Simulation summary

crystal & symmetry & method & remark & E$_{mix}$ (ref. Ba$_3$Ti$_2$SnO$_9$ and Ba$_3$Zr$_2$SnO$_9$, both Cmmm) [meV atom⁻¹] \\
\hline
Ba$_3$ZrTiSnO$_9$ & Amm2 & rigid-ion Morse (force field) & doubtful: the cell and its end members may not have kept one structure & 0.348 \\